DFT results

reaction Ru(EtCp)(dmpd)* → Ru(cyclo[C(CH2CH2)CHCHCHCH])(dmpd)* + H* on Ru(10-11), dmpd: 2,4-dimethylpentadienyl
functional: r2SCAN+rVV10//rev-vdW-DF2
remark: the same calculation in rev-vdW-DF2 missed its lab check
activation barrier from the adsorbed reactant: 0.85 eV
energy of the transition state relative to the gas-phase reactant: -1.44 eV

single Te atom adsorbed on a suspended 2H-MoTe₂ monolayer
functional: HSE
remark: such sites, shapes and spins missed their lab check
net spin moment (charge 0): 0.0 μB

gaseous SiMe(NMe2)3, name: tris(dimethylamino)(methyl)silane
functional: PBE0-D3(BJ)//ωB97X-D3(BJ)
remark: not checked against measurements
vertical ionization energy: 7.46 eV
adiabatic ionization energy: 6.97 eV

product complex of the gas-phase reaction CoCp(CO)2 + C6H5OH → Co(OC6H5)(CO)2 + CpH, singlet; second reactant: a molecular model of a phenolic hydroxyl; surface modeled: an oxidised carbon mask, or a resist
functional: PBE0-D3(BJ)//ωB97X-D3(BJ)
remark: not checked against measurements
enthalpy at 298 K relative to the separated reactants: 112.7 kJ/mol

wurtzite-structure Al₀.₈₃Sc₀.₁₇N with 16.7% of its cation sites occupied by Y, cell and ions relaxed to zero stress, one Al₃₂Sc₈Y₈N₄₈ SQS cell, single ferroelectric domain
functional: r2SCAN+rVV10
remark: not checked against measurements
piezoelectric constant e33: 2.25 C/m²
piezoelectric constant e31: -0.73 C/m²
piezoelectric constant e15: -0.35 C/m²
piezoelectric constant e31,f of a clamped film: -1.99 C/m²

gas-phase dissociative electron attachment e⁻ + Mo(C2Me2)(CO)4 → Mo(C2Me2)(CO)3⁻ + CO, C2Me2: 2-butyne
functional: B2GP-PLYP-D3(BJ)//ωB97X-D3(BJ)
remark: not checked against measurements
thermochemical threshold energy at 0 K: -0.02 eV

*CHNH₂ → *CNH₂ + *H on NiSi₂(111) (Si-terminated)
functional: rev-vdW-DF2
remark: not checked against measurements
reaction energy (each species adsorbed separately): 0.73 eV

HF-assisted hydrolysis of the Si-Cl bond of Si(SiH₃)₃-Cl (cluster model of halogen-etched Si) in water, 3 additional explicit water molecules, 1 M etchant, associative mechanism
functional: LC-ωPBE-D3(BJ)/SMD//B3LYP-D4
remark: this method missed its lab check; the vibrations don't confirm a saddle
Gibbs energy of the first transition state relative to the separated reactants (Si-O forms, 25 °C): 38.1 kJ/mol

hydroxylated m-HfO₂(-111) with terminal and bridging OH coverages of 2.3 and 2.3 nm⁻², surface Hf atom (bonded to 6 O, and to C of the adsorbate; 1.6 Å below the adsorbate-free surface's top heavy atom) beside intact adsorbed RuCp2, coverage 0.76 × 10¹⁴ cm⁻²
functional: r2SCAN ΔSCF on r2SCAN+rVV10 geometries
remark: its lab check passed, but had no case like this; less sure, as electrons probably drifted into a level that the hole pulls down; less sure for a transition metal in a compound
core-level Hf 4f7/2 binding-energy shift (relative to the substrate's own line): 0.21 eV
final-state (screening) part of the Hf 4f7/2 shift (relative to the substrate's own line): -0.03 eV

melt-quenched amorphous InGaZnO₄ (quench rate 3 K/ps), Zn atom (neighbours O at 1.92, 2.13 and 2.14 Å; H at 1.64 Å; nearest metal In at 2.95 Å; 1.64 Å from the defect) at an O vacancy holding one H (charge +1; as H on metal; the missing O was bonded to 1 In, 1 Ga and 2 Zn; nearest metals Zn at 1.8 Å, In at 2.2 Å, Zn at 2.3 Å, Zn at 3.0 Å and Ga at 3.1 Å)
functional: LAK on r2SCAN geometries
remark: such values missed their lab check; a learned potential made the glass
quadrupole coupling C_Q of ⁶⁷Zn: -30.2 MHz
field-gradient asymmetry η: 0.20

Rh [Fm-3m, no. 225], Ir diffusion by exchange with a vacancy, occupying the Rh lattice site, associated with a missing Rh atom
functional: RPBE on r2SCAN geometries
remark: not checked against measurements
migration barrier (in all three dimensions): 2.11 eV
top of the highest hop in which the guest moves (above the lowest guest-vacancy pair): 2.11 eV
solute-vacancy binding energy (positive if they attract): 0.03 eV

parallel-plate capacitor of wurtzite-type Al₀.₆₇Sc₀.₃₃N(0001) with both Pt(111) plates grounded, 8 cation planes thick, ordered alloy with zigzag chains of the rarer cation, fcc Pt strained to fit the film, abrupt single-domain model, with 1/3 N removed and 1/3 O added for each outermost cation at its top interface, polarized away from the top interface, at the interface that the polarization points toward
functional: r2SCAN+rVV10
remark: not checked against measurements
areal density of contacts from the film's Al to the electrode's Pt: 10.9 per nm²
shortest length of contacts from the film's Al to the electrode's Pt: 2.52 Å
mean length of contacts from the film's Al to the electrode's Pt: 2.72 Å
areal density of contacts from the film's Sc to the electrode's Pt: 14.5 per nm²
shortest length of contacts from the film's Sc to the electrode's Pt: 2.71 Å
mean length of contacts from the film's Sc to the electrode's Pt: 3.13 Å

a-In–Ga–Zn–O with cation ratio In:Ga:Zn = 1:3:2, O atom (bonded to 3 Ga; 2.90 Å from the defect) at interstitial H (charge -1; as H on metal; nearest metals Zn at 1.7 Å, Zn at 1.7 Å, Ga at 2.8 Å, Ga at 3.0 Å and Ga at 3.4 Å)
functional: r²SCAN
remark: such values missed their lab check; a learned potential made the glass; usually not the lowest form at this charge
quadrupole coupling C_Q of ¹⁷O: 5.54 MHz
field-gradient asymmetry η: 0.45

a-In–Ga–Zn–O with cation ratio In:Ga:Zn = 5:1:6, O atom (bonded to 2 In and 2 Zn; 2.85 Å from the defect) at interstitial H (charge -1; as H on metal; nearest metals In at 2.1 Å, In at 2.2 Å, In at 2.2 Å, In at 2.9 Å and Zn at 2.9 Å)
functional: r²SCAN
remark: such values missed their lab check; a learned potential made the glass; usually not the lowest form at this charge
quadrupole coupling C_Q of ¹⁷O: 1.57 MHz
field-gradient asymmetry η: 0.52

SiMe3Cl adsorbed on fluorinated anatase TiO2(101), with 5.2 terminal F and 5.2 bridging F per nm², undissociated, 0.86 molecules/nm²
functional: r2SCAN+rVV10
deformation energy of the surface: 0.01 eV
deformation energy of the adsorbate: 0.01 eV
interaction energy of the deformed adsorbate and surface: -0.41 eV
nonlocal dispersion term of the adsorption energy: -0.29 eV

HfZrO₄ [Cmmm, no. 65], Gd_Zr defect, using elemental reference phases for the atomic chemical potentials
functional: r2SCAN with HSE06 band edges
remark: the guest's 4f shell is frozen; not checked against measurements
formation energy with Fermi level in mid gap: 1.23 eV
most stable charge with Fermi level in mid gap: -1 e

alpha-Al₂O₃ [R-3c, no. 167], Zn_Al defect, most favourable atomic arrangement for each defect charge
functional: HSE
remark: the supercell may bias an open shell's anisotropy; not checked against measurements
change in formation energy at a hydrostatic volume change of -1.5% (charge +1, Fermi level at the valence band top): 109 meV
change in formation energy at a hydrostatic volume change of +1.5% (charge +1, Fermi level at the valence band top): -111 meV
change in formation energy at -2% biaxial strain in the (001) plane (charge +1, Fermi level at the valence band top): 268 meV
change in formation energy at -1% strain under uniaxial stress along [100] in the most favourable orientation (charge +1, Fermi level at the valence band top): 50 meV

abstraction HfI₄(g) + H(g) → HfI₃(g) + HI(g)
functional: CCSD(T)//ωB97X-D3(BJ)
remark: the same calculation in ωB97M-V missed its lab check on activation energies; the saddle lies below the separated products; a lower saddle may exist; part of the path wasn't followed, so the barrier may be higher; strong spin-orbit coupling is left out; its basis overbinds saddles with such heavy atoms, so the barrier is probably too low
transition-state enthalpy at 298 K (relative to the separated reactants, doublet path): 50.3 kJ/mol

rearranged form of bare C54-TiSi2(001), after adsorbing 11.5 H per nm², periodic surface cell, 1.57 nm² in area
functional: r2SCAN+rVV10
remark: a rebuilt layer, which a real surface needn't reach; from a provisional projection
mean H-Ti ICOHP (added H bonded to 1 Si and 1 Ti): -1.42 eV
mean H-Ti bond order ICOBI (added H bonded to 1 Si and 1 Ti): 0.24
mean H-Si ICOHP (added H bonded to 1 Si and 1 Ti): -4.32 eV
mean H-Si bond order ICOBI (added H bonded to 1 Si and 1 Ti): 0.56

gas-phase reaction Ta(O)Et3 → Ta(O)HEt2 + C2H4
functional: ωB97M(2)//ωB97M-V
remark: not checked against measurements; the saddle lies below the separated products
activation enthalpy at 298 K (one step): 113.0 kJ/mol

Si(001)-2×1 without spectator adsorbates, loss peak (mostly the Ge-H stretch of GeH bonded to Ge and two Si) in the infrared difference spectrum (after less before, reacting groups only, field normal to the surface, 20 cm-1 line width) of the step H* + H* → H2(g) (at the two atoms of one dimer (Ge-H and Ge-H)), computational cell 2.4 nm² in area
functional: r2SCAN+rVV10
remark: not checked against measurements; this method's intensities are noisy on Si and Ge, and weak ones by twofold or more; the product may have lower forms
infrared intensity lost (per cell, as that of one line of the same height): 41 km/mol

a-SiO₂ slab with 4.1 surface OH per nm², reaction [CH3O3S]* + Hf(NMe2)4 → NMe2* + [CH3O3S]Hf(NMe2)3 (Hf(NMe2)4 = tetrakis(dimethylamido)hafnium) at a full inhibitor layer of methanesulfonic acid (bound by MeSO3H + OH* → CH3SO3* + H2O; 3.4 per nm²), 1.45 nm² of surface per supercell
functional: optB88-vdW//r2SCAN+rVV10
remark: not checked against measurements; an unconfirmed saddle; one patch of a glass that a learned potential made; the slab has a lower form
transition-state energy (relative to the separated reactants): -0.33 eV
activation barrier (from the adsorbed state): 0.76 eV

gas-phase reaction SiCl3(CH2CH2CH3) + HOSiH2OSiH2OH → SiCl2(CH2CH2CH3)(OSiH2OSiH2OH) + HCl, path: proton relay through the neighboring OH; second reactant: a molecular model of a pair of neighbouring silanols; surface modeled: silica
functional: transition-state theory with Eckart tunneling on PBE0-D3(BJ)//ωB97X-D3(BJ)
remark: not checked against measurements; the direct proton transfer may be lower; part of the path wasn't followed, so the barrier may be higher
log10 of the rate constant in cm³ molecule⁻¹ s⁻¹ (100 °C, high-pressure limit): -25.1
log10 of the rate constant in cm³ molecule⁻¹ s⁻¹ (200 °C, high-pressure limit): -23.5
log10 of the rate constant in cm³ molecule⁻¹ s⁻¹ (300 °C, high-pressure limit): -22.4
log10 of the rate constant in cm³ molecule⁻¹ s⁻¹ (400 °C, high-pressure limit): -21.7

Al diffusion in bulk Cu
functional: GGA-PBEsol
remark: the same calculation in r2SCAN missed its lab check
energy of the substitutional Al above the most stable state of Al there: 0.00 eV
energy of the pair of substitutional Al and a vacancy on Cu sites above the most stable state of Al there: 1.20 eV

gas-phase electron-impact dissociative ionization e + CF₃CN → CF₂CN⁺ + F + 2e, parent molecule: trifluoroacetonitrile
functional: r2SCAN-D4//ωB97X-D3(BJ)
thermochemical threshold energy at 0 K: 14.37 eV

beta-MoSi₂ [P6₂22, no. 180], Fᵢ defect
functional: DD-RSH-CAM
remark: an unsure finite-size correction; a lower state may be missing; a charge may not be stable; this method missed its lab check
transition level above valence band (+1/-1): 0.05 eV
transition level below conduction band (+1/-1): 0.31 eV

hydroxylated m-ZrO₂(-111) with 4.5 bridging OH/nm², reaction O-H* + MoCl5 → O-MoCl4* + HCl at a full inhibitor layer of bis(dimethylamino)dimethylsilane (bound by SiMe2(NMe2)2 + H* → SiC4H12N* + C2H7N; 2.3 per nm²), 1.33 nm² of surface per supercell
functional: optB88-vdW//r2SCAN+rVV10
remark: not checked against measurements; a structure isn't fully relaxed; from a constrained structure, not a true saddle; the reference layer relaxed to a lower form
transition-state energy (relative to the separated reactants): 2.82 eV
activation barrier (from the adsorbed state): 3.39 eV
shift of the transition-state energy by the inhibitor (inhibited less uninhibited surface, each at its best site): 4.70 eV

Ti₅Si₃(0001) slab with Si/Ti termination and an adsorbed layer of Si atoms, slab area 1.44 × 10⁻¹⁴ cm² per cell
functional: r2SCAN+rVV10//rev-vdW-DF2
remark: not checked against measurements; run without spin, with rev-vdW-DF2's change with spin added; the program warned about an electronic state
mean formation energy per adsorbate (0.7 per nm², against SiH4(g) and H2(g)): -0.38 eV
mean formation energy per adsorbate (2.1 per nm², against SiH4(g) and H2(g)): -0.34 eV
mean formation energy per adsorbate (4.2 per nm², against SiH4(g) and H2(g)): -0.31 eV
mean formation energy per adsorbate (6.3 per nm², against SiH4(g) and H2(g)): -0.31 eV
mean formation energy per adsorbate (16.7 per nm², against SiH4(g) and H2(g)): -0.32 eV

O₂_i molecule in a-In-Ga-Zn-O at an In:Ga:Zn atomic ratio of 5:1:3, adjacent to a void, where the charge 0 state is a triplet O₂ molecule with no metal bound to either O
functional: r²SCAN
remark: a learned potential made the glass; not checked against measurements, and a related check on crystals missed; one site in one model; includes a lasting rearrangement of the glass
transition level below conduction band (0/-2): 0.04 eV
transition level below conduction band (-1/-2): -0.11 eV

gaseous Pt(CO)2
functional: PBE0-D3(BJ)
Pt-C distance (centre to ligand): 1.888 Å
intrinsic atomic orbital charge on the central Pt: 0.01 e
Bader charge on the central Pt: 0.11 e

gas-phase ligand exchange Mo(CH2CHCH2)Cp(CO)2 + AlCl3 → Mo(CH2CHCH2)Cl(CO)2 + AlCpCl2
functional: PW6B95-D3(BJ)//ωB97X-D3(BJ)
remark: not checked against measurements
transition-state enthalpy at 298 K (relative to the separated reactants, singlet path, step 1 of 2): 22.7 kJ/mol

O/Pt(111) with 22.5 O atoms nm⁻² adsorbed on the originally clean surface, periodic surface cell, 0.80 nm² in area
functional: r2SCAN+rVV10
remark: a rebuilt layer, which a real surface needn't reach; from a provisional projection; r2SCAN+rVV10's magnetism here may be an artefact
mean ICOHP of the intact back bonds to Pt before the modification (lifted surface Pt bonded to 6 O of the added atoms): -1.17 eV
mean ICOHP of the intact back bonds to Pt after the modification (lifted surface Pt bonded to 6 O of the added atoms): -0.03 eV